First-principles data

[RPBE] Zn2SSe (space group P3m1): cell volume per atom = 23 Å^3/atom